Formula & System & Functional & Remark & Result \\
\hline
D513 Ni2Al3(11-20) / 4 atomic planes of hcp Ru(0001) / D513 Ni2Al3(11-20) junction & stack listed bottom to top, 2:11:2 surface unit cells, maximum strain 3%, twist between close-packed rows of successive crystals 2° then 2° & r2SCAN meta-GGA & an idealized interface & interlayer spacing (between the Ru and the upper Ni2Al3) 2.17 Å; Ru–Al distance of closest approach between the Ru interlayer and the Ni$_2$Al$_3$ on top 2.52 angstrom; Ru–Ni distance of closest approach between the Ru interlayer and the Ni$_2$Al$_3$ on top 2.49 angstrom \\
Si-terminated fluorite NiSi2(111) / 4 atomic planes of hcp Ru(0001) / Si-terminated fluorite NiSi2(111) junction & written from the bottom layer up, lattice-matched with 7:13:7 surface cells, strains up to 2.2%, close-packed rows misoriented by 5° at the lower interface and 5° at the upper, upper lead in the same crystal orientation as the lower & r2SCAN meta-GGA & an idealized interface & interlayer spacing (between the lower NiSi2 and the Ru) 1.88 Å; shortest Si–Ru distance across the interface between the lower NiSi$_2$ and the Ru layer 2.26 angstrom; shortest Ni–Ru distance across the interface between the lower NiSi$_2$ and the Ru layer 2.76 angstrom \\
CsCl-type NiAl(110) / NaCl-type TaN(111) (7 atomic planes, Ta-terminated) / CsCl-type NiAl(110) junction & stack listed bottom to top, 8:11:8 surface unit cells, maximum strain 2.4%, twist between close-packed rows of successive crystals 8° then 8° & r2SCAN meta-GGA & an idealized interface & TaN/NiAl interfacial spacing (NiAl on top) 2.28 angstrom; minimum N–Al separation across the TaN/upper NiAl interface 3.59 angstrom; minimum N–Ni separation across the TaN/upper NiAl interface 3.43 angstrom; minimum Ta–Al separation across the TaN/upper NiAl interface 2.64 angstrom; minimum Ta–Ni separation across the TaN/upper NiAl interface 2.47 angstrom \\
the bcc Mo(110) / 1 atomic plane of rock-salt TiN(001) / bcc Mo(110) junction & listed from the bottom up, matched at 7:5:7 surface cells, strained by up to 2.6%, each crystal's close-packed rows turned from the last one's by 9° then 9° & r2SCAN meta-GGA & an idealized interface; a layer is distorted or partly rebuilt & interplanar separation across the TiN/upper Mo interface 2.38 angstrom; nearest-neighbour N–Mo spacing (minimum) between the TiN and the overlying Mo 2.08 angstrom; nearest-neighbour Ti–Mo spacing (minimum) between the TiN and the overlying Mo 2.64 angstrom \\
hcp Ru(0001) / one sheet of graphene / hcp Ru(0001) junction & bottom→top, matched at 13:16:13 surface cells, ≤ 0.5% strain, relative twists 14° then 14° between adjacent close-packed rows, zigzag edge direction of the sheet & r2SCAN+rVV10 & an idealized interface; a layer is distorted or partly rebuilt & interlayer spacing (between the graphene and the upper Ru) 2.55 Å; shortest C-Ru distance (between the graphene and the upper Ru) 2.20 Å \\
junction with 2 atomic layers of NaCl-type TiN(001) sandwiched between bcc W(110) electrodes & stack listed bottom to top, 15:12:15 surface unit cells, maximum strain 2.2%, twist between close-packed rows of successive crystals 8° then 8° & r2SCAN meta-GGA & an idealized interface & interplanar separation across the TiN/upper W interface 2.12 angstrom; nearest-neighbour N–W spacing (minimum) between the TiN and the overlying W 2.10 angstrom; nearest-neighbour Ti–W spacing (minimum) between the TiN and the overlying W 2.65 angstrom \\
fcc Cu(111)/ZrN(001)/fcc Cu(111) junction with 4 atomic layers of rock-salt ZrN & lowest layer first, 2D unit cells matched 15:8:15, largest strain 1.7%, close-packed atomic rows parallel, two aligned leads & r2SCAN meta-GGA & an idealized interface & interlayer spacing between the lower Cu and the ZrN 2.67 angstrom; shortest Cu-N distance across the bottom ZrN/Cu interface 2.36 angstrom; shortest Cu-Zr distance across the bottom ZrN/Cu interface 2.73 angstrom \\
the bcc W(110) / Si-terminated fluorite NiSi2(111) junction & listed from the bottom up, matched at 15:8 surface cells, strained by up to 2%, each crystal's close-packed rows turned from the last one's by 5° & r2SCAN meta-GGA & an idealized interface & d$_⊥$ between lower W and upper NiSi$_2$ 2.03 angstrom; shortest W–Si bond across the interface of lower W and upper NiSi$_2$ 2.42 angstrom; shortest W–Ni bond across the interface of lower W and upper NiSi$_2$ 2.48 angstrom \\
fcc Rh(111) / 7 atomic planes of N-terminated WC-type TaN(0001) / fcc Rh(111) junction & films in order from the bottom, supercell of 16/13/16 surface cells, strained ≤ 1% to match, close-packed rows of each film at 14° then 14° to those of the film below, lower and upper leads as twin variants & r2SCAN meta-GGA & an idealized interface & interplanar separation across the TaN/upper Rh interface 1.81 angstrom; nearest-neighbour N–Rh spacing (minimum) between the TaN and the overlying Rh 1.97 angstrom; nearest-neighbour Ta–Rh spacing (minimum) between the TaN and the overlying Rh 2.97 angstrom \\
fcc Al(111)/bcc Ta(110)/fcc Al(111) trilayer with a spacer 4 atomic planes thick & films in order from the bottom, supercell of 6/5/6 surface cells, strained ≤ 3.1% to match, close-packed rows of each film at 19° then 19° to those of the film below, lower and upper leads as twin variants & r2SCAN meta-GGA & an idealized interface & interlayer distance between Ta and the upper Al 2.15 angstrom; separation of the closest Ta–Al atom pair across the boundary between the Ta and the upper Al 2.72 angstrom \\
hcp Ru(0001) / 3 atomic planes of Ta-terminated WC-type TaN(0001) / hcp Ru(0001) junction & stack listed bottom to top, 16:13:16 surface unit cells, maximum strain 1.4%, twist between close-packed rows of successive crystals 14° then 14° & r2SCAN meta-GGA & an idealized interface; a layer is distorted or partly rebuilt; a lower structure may exist & interlayer spacing between the lower Ru and the TaN 2.27 angstrom; shortest Ru-N distance across the bottom TaN/Ru interface 3.65 angstrom; shortest Ru-Ta distance across the bottom TaN/Ru interface 2.47 angstrom \\
fcc Ir(111) / L12 Al3Sc(111) junction & bottom-up sequence, lattice matching 13:3 (surface cells), largest strain 1.1%, in-plane rotation of close-packed rows 16° per successive crystal & r2SCAN meta-GGA & an idealized interface & d$_⊥$ between lower Ir and upper Al$_3$Sc 2.18 angstrom; shortest Ir–Al bond across the interface of lower Ir and upper Al$_3$Sc 2.42 angstrom; shortest Ir–Sc bond across the interface of lower Ir and upper Al$_3$Sc 2.55 angstrom \\
Mo/TaN/Mo via interface, bcc Mo(110) on both sides, with 7 atomic planes of N-terminated rock-salt TaN(111) & stack listed bottom to top, 6:5:6 surface unit cells, maximum strain 0.9%, twist between close-packed rows of successive crystals 19° then 19° & r2SCAN meta-GGA & an idealized interface & interplanar separation across the TaN/upper Mo interface 1.69 angstrom; nearest-neighbour N–Mo spacing (minimum) between the TaN and the overlying Mo 2.03 angstrom; nearest-neighbour Ta–Mo spacing (minimum) between the TaN and the overlying Mo 2.80 angstrom \\
fcc Cu(111) / AlAu2-terminated P21/m AuAl(101) junction & bottom-up sequence, lattice matching 11:2 (surface cells), largest strain 2.1%, in-plane rotation of close-packed rows 7° per successive crystal & r2SCAN meta-GGA & an idealized interface & d$_⊥$ between lower Cu and upper AuAl 2.25 angstrom; shortest Cu–Al bond across the interface of lower Cu and upper AuAl 2.43 angstrom; shortest Cu–Au bond across the interface of lower Cu and upper AuAl 2.55 angstrom \\
the hcp Ru(0001) / P63/mmc Al3Ir(11-20) junction & listed from the bottom up, matched at 17:2 surface cells, strained by up to 2.5%, each crystal's close-packed rows turned from the last one's by 9° & r2SCAN meta-GGA & an idealized interface & d$_⊥$ between lower Ru and upper Al$_3$Ir 2.18 angstrom; shortest Ru–Al bond across the interface of lower Ru and upper Al$_3$Ir 2.41 angstrom; shortest Ru–Ir bond across the interface of lower Ru and upper Al$_3$Ir 2.68 angstrom \\
the hcp Ti(0001) / CsCl-type RuAl(110) junction & listed from the bottom up, matched at 10:6 surface cells, strained by up to 0.8%, each crystal's close-packed rows turned from the last one's by 19° & r2SCAN meta-GGA & an idealized interface & d$_⊥$ between lower Ti and upper RuAl 2.28 angstrom; shortest Ti–Al bond across the interface of lower Ti and upper RuAl 2.62 angstrom; shortest Ti–Ru bond across the interface of lower Ti and upper RuAl 2.32 angstrom \\
fcc Ir(111)/bcc Nb(110)/fcc Ir(111) trilayer with a spacer 4 atomic planes thick & written from the bottom layer up, lattice-matched with 6:5:6 surface cells, strains up to 0.8%, close-packed rows misoriented by 19° at the lower interface and 19° at the upper, upper lead in the same crystal orientation as the lower & r2SCAN meta-GGA & an idealized interface & interlayer distance between the lower Ir and Nb 2.31 angstrom; shortest Ir–Nb bond length between the bottom Ir and the Nb film 2.51 angstrom \\
junction of two (0001)-oriented hexagonal close-packed ruthenium crystals separated by 4 atomic planes of (001)-oriented TiN in the sodium chloride structure & stack listed bottom to top, 16:11:16 surface unit cells, maximum strain 2.1%, twist between close-packed rows of successive crystals 4° then 4° & r2SCAN meta-GGA & an idealized interface & interplanar separation across the TiN/upper Ru interface 2.24 angstrom; nearest-neighbour N–Ru spacing (minimum) between the TiN and the overlying Ru 2.17 angstrom; nearest-neighbour Ti–Ru spacing (minimum) between the TiN and the overlying Ru 2.43 angstrom \\
hcp Ru(0001) / L12 Ni3Si(111) junction & bottom-up sequence, lattice matching 13:4 (surface cells), largest strain 0.2%, in-plane rotation of close-packed rows 14° per successive crystal & r2SCAN meta-GGA & an idealized interface & d$_⊥$ between lower Ru and upper Ni$_3$Si 2.20 angstrom; shortest Ru–Si bond across the interface of lower Ru and upper Ni$_3$Si 2.39 angstrom; shortest Ru–Ni bond across the interface of lower Ru and upper Ni$_3$Si 2.41 angstrom \\
hcp Ru(0001) / one sheet of 2H-TaS2 / hcp Ru(0001) junction & bottom→top, matched at 13:9:13 surface cells, ≤ 1.3% strain, relative twists 14° then 14° between adjacent close-packed rows, zigzag edge direction of the sheet & r2SCAN+rVV10 & an idealized interface & interlayer spacing (between the lower Ru and the 2H-TaS2) 2.22 Å; shortest Ru-S distance (between the lower Ru and the 2H-TaS2) 2.34 Å; shortest Ru-Ta distance (between the lower Ru and the 2H-TaS2) 3.67 Å \\
bcc Mo(110)/bcc Mo(110) contact with a bcc Nb(110) interlayer 4 atomic planes thick & stacking listed from the bottom, up to 3.1% strain, close-packed rows aligned & r2SCAN meta-GGA & an idealized interface & interlayer distance between Nb and the upper Mo 2.28 angstrom; separation of the closest Nb–Mo atom pair across the boundary between the Nb and the upper Mo 2.78 angstrom \\
fcc Ir(111) / 4 atomic planes of Mo2N (fcc metal with ordered N in half of its octahedral holes)(001) / fcc Ir(111) junction & written from the bottom layer up, lattice-matched with 17:6:17 surface cells, strains up to 2.1%, close-packed rows misoriented by 4° at the lower interface and 4° at the upper, upper lead in the same crystal orientation as the lower & r2SCAN meta-GGA & an idealized interface; a layer is distorted or partly rebuilt; a lower structure may exist & interlayer spacing between the lower Ir and the Mo$_2$N 2.38 angstrom; shortest Ir-N distance across the bottom Mo$_2$N/Ir interface 2.83 angstrom; shortest Ir-Mo distance across the bottom Mo$_2$N/Ir interface 2.46 angstrom \\
the W-terminated WC-type WC(0001) / hcp Ru(0001) junction & listed from the bottom up, matched at 13:16 surface cells, strained by up to 1.5%, each crystal's close-packed rows turned from the last one's by 14° & r2SCAN meta-GGA & an idealized interface & interlayer spacing (between the lower WC and the upper Ru) 2.27 Å; minimum C–Ru separation between the underlying WC and the overlying Ru 3.59 angstrom; minimum W–Ru separation between the underlying WC and the overlying Ru 2.49 angstrom \\
rock-salt TaC(001) / bcc W(110) junction & bottom-up sequence, lattice matching 5:7 (surface cells), largest strain 0.3%, in-plane rotation of close-packed rows 9° per successive crystal & r2SCAN meta-GGA & an idealized interface & interlayer spacing (between the lower TaC and the upper W) 2.17 Å; minimum C–W separation between the underlying TaC and the overlying W 2.13 angstrom; minimum Ta–W separation between the underlying TaC and the overlying W 2.65 angstrom \\